crystal  symmetry  system  functional  result
PdGa  Pm-3m  -  HSE06 hybrid DFT  calculated energy gap 0.00 eV
rock-salt mercury telluride  Fm-3m  -  HSE12s  electronic density of states near the Fermi level (within about 0.4 eV) 0.451 states/eV per atom
BaCaHg₂Ge₂  P-3m1  (1+1) SL  PET-MAD-S 1.6 (machine-learned potential)  bulk modulus K 46 GPa
VCrN  P-31m  2 + 2 superlattice  HSE06 hybrid DFT  electronic density of states near the Fermi level (within about 0.4 eV) 0.596 states/eV per atom